Computed values

| Compound | Space group | Method | Energy of mixing from KCu3S2 and RbCu3S2 in the C2/m structure [meV/atom] |
|---|---|---|---|
| ordered Rb0.5K0.5Cu3S2 | Cm | DFT (PBEsol) | 1.615 |